Calculations on fluorite-type tin dioxide [No. 225] with PBEsol yield a ΔHf of -1.5 eV per atom. Experiment gives SnO2 (tetragonal, P42/mnm) a formation enthalpy of -580.7 kJ/mol, or -2.006 eV/atom (298 K).
Calculations on MgCd3O4 [P-43m] with HSE06 yield an a-axis lattice constant of 4.940 Å, a mass per unit volume of 5.863 g/cm^3, a ⟨dNN⟩ of 2.065 Å, a minimum first-shell coordination distance d_min of O of 1.987 Å and a d_max from O to its first coordination shell of 2.194 Å.
Calculations on KBr2 [No. 12] ((100) plane strained biaxially by +3%) with AM05 yield a calculated direct gap Eg,dir of 2.073 eV.
Calculations on WCu2Al [No. 123] with r2SCAN yield a density of electronic states g(E) within roughly 0.2 eV on either side of the Fermi level of 0.238 states/eV per atom and a mean carrier speed at the Fermi energy of 7.202 10⁵ m/s.
With HSE06+D3, we obtain for COS [R3m] (at 4.5 GPa) a volume of 16 Å³ per atom.
With HSE06, we obtain for Nb3Mo [No. 71] a volume of 17 Å³ per atom.
Calculations on SrPdPt3Ag [No. 160] with HSE06 yield a volume of 18 Å³ per atom.
With r2SCAN, we obtain for V2CrFe [Fm-3m] a mass per unit volume of 7.407 g/cm^3, a ⟨dNN⟩ of 2.481 Å, an a-axis lattice constant of 5.729 Å and a V-site bond length averaged over the 8 nearest neighbours of 2.481 Å.